DFT results

AlBa$_3$As$_3$ in Cmce, neutral As vacancy (V$_\text{As}$) (next to 2 Al), supercell size: 28 atoms, reference: pure elements by GGA-PBEsol -> formation energy 2.8 eV